We ran PET-OMAD-S (machine-learned potential) on Li3Au (Fm-3m, #225) (uniaxially strained by +3% along [001]) and found that its energy relative to the unstrained cell is 0.277 meV/atom and its uniaxial stress, positive in tension is 0.165 GPa. We ran MACE-MPA-0 (machine-learned potential) on Zn2SeTe (P-4m2, #115) (-2.4% equibiaxial strain in (001)) and found that its energy relative to the unstrained cell is 5.900 meV/atom and its mean in-plane stress, positive in tension is -1.493 GPa. When GaAlN2 (P3m1, #156) (+3% equibiaxial strain in (0001)) is calculated with rSCAN, the energy relative to the unstrained cell is 27.05 meV/atom and the mean in-plane stress, positive in tension is 12.80 GPa. We ran MEAM (force field) on Al (uniaxially strained by +1% along [001]) and found that its energy relative to the unstrained cell is 0.359 meV/atom and its uniaxial stress, positive in tension is 0.694 GPa. When rhombohedral LaAlO3 (+1% equibiaxial strain in (0001)) is calculated with PBE+D3(BJ), the energy relative to the unstrained cell is 2.875 meV/atom and the mean in-plane stress, positive in tension is 4.149 GPa. When cubic perovskite CsCdF3 (Pm-3m) (+1% biaxial strain in the (001) plane) is calculated with PET-OMat-S (machine-learned potential), the energy relative to the unstrained cell is 1.169 meV/atom and the mean in-plane stress, positive in tension is 0.962 GPa. When SnSi3 (P3m1, #156) (under biaxial strain of +2% in the (0001) plane, other dimensions fixed) is calculated with DFT-PBE, the energy relative to the unstrained cell is 9.459 meV/atom and the mean in-plane stress, positive in tension is 3.072 GPa. We ran DFT (r2SCAN) on cubic BAs (F-43m) (+1.6% uniaxial strain along [001]) and found that its energy relative to the unstrained cell is 2.740 meV/atom and its uniaxial stress, positive in tension is 4.257 GPa. We ran MEAM (force field) on Pt (uniaxially strained by +3% along [110]) and found that its energy relative to the unstrained cell is 6.768 meV/atom and its uniaxial stress, positive in tension is 4.485 GPa. We ran DFT (LDA) on Al2AsSb (P-4m2) (+2.4% uniaxial strain along [001]) and found that its energy relative to the unstrained cell is 2.976 meV/atom and its uniaxial stress, positive in tension is 1.618 GPa. When galena (PbS) (Fm-3m, #225) (+1.2% equibiaxial strain in (001)) is calculated with DFT-PBEsol, the energy relative to the unstrained cell is 3.434 meV/atom and the mean in-plane stress, positive in tension is 1.787 GPa. When LiF (Fm-3m) (+2% uniaxial strain along [001]) is calculated with DFT-PBEsol, the energy relative to the unstrained cell is 0.715 meV/atom and the uniaxial stress, positive in tension is 1.941 GPa. When brucite MgH2O2 (P-3m1, #164) (+1.2% shear, axes [11-20] and [1-100]) is calculated with PET-MAD-S 1.6+D3(BJ) (machine-learned potential), the energy relative to the unstrained cell is 0.205 meV/atom and the shear stress is 0.742 GPa. We ran PET-OMAD-S (machine-learned potential) on β-Mg2Si (uniaxially strained by +1% along [111]) and found that its energy relative to the unstrained cell is 0.635 meV/atom and its uniaxial stress, positive in tension is 0.958 GPa. We ran DFT-PBEsol on half-Heusler HfPtGe (F-43m) (+2% biaxial strain in the (110) plane, other dimensions held) and found that its energy relative to the unstrained cell is 15.42 meV/atom and its mean in-plane stress, positive in tension is 6.799 GPa. When CdAs2O6 (P-31m) (+2.25% uniaxial strain along [0001], other dimensions held) is calculated with PET-OMAD-S (machine-learned potential), the energy relative to the unstrained cell is 2.681 meV/atom and the uniaxial stress, positive in tension is 3.322 GPa. When NbSiAs (P4/nmm, #129) (-1% equibiaxial strain in (001)) is calculated with MACE-MPA-0 (machine-learned potential), the energy relative to the unstrained cell is 3.796 meV/atom and the mean in-plane stress, positive in tension is -3.689 GPa. We ran SevenNet-l3i5 (machine-learned potential) on ZnO (+2.4% equibiaxial strain in (0001)) and found that its energy relative to the unstrained cell is 8.804 meV/atom and its mean in-plane stress, positive in tension is 4.639 GPa. When AlAs (under biaxial strain of +2% in the (111) plane, other dimensions fixed) is calculated with PET-MAD-S 1.6+D3(BJ) (machine-learned potential), the energy relative to the unstrained cell is 9.659 meV/atom and the mean in-plane stress, positive in tension is 3.265 GPa. When SrAlSiH (P3m1) (-2.25% biaxial strain in the (0001) plane, other dimensions held) is calculated with DFT (r2SCAN), the energy relative to the unstrained cell is 12.44 meV/atom and the mean in-plane stress, positive in tension is -4.777 GPa. We ran PET-OMAD-S (machine-learned potential) on B3 AlP (under biaxial strain of +1.6% in the (110) plane, other dimensions fixed) and found that its energy relative to the unstrained cell is 6.340 meV/atom and its mean in-plane stress, positive in tension is 2.996 GPa. We ran DFT (r2SCAN) on wurtzite ZnS (P63mc) (+2.25% biaxial strain in the (0001) plane) and found that its energy relative to the unstrained cell is 9.709 meV/atom and its mean in-plane stress, positive in tension is 3.491 GPa. When TiSiC2 (P-4m2, #115) (-3% equibiaxial strain in (110)) is calculated with DFT (LDA), the energy relative to the unstrained cell is 16.36 meV/atom and the mean in-plane stress, positive in tension is -7.906 GPa. When zinc-blende CdTe (F-43m) (+2.25% biaxial strain in the (111) plane) is calculated with Stillinger-Weber (force field), the energy relative to the unstrained cell is 6.073 meV/atom and the mean in-plane stress, positive in tension is 1.224 GPa.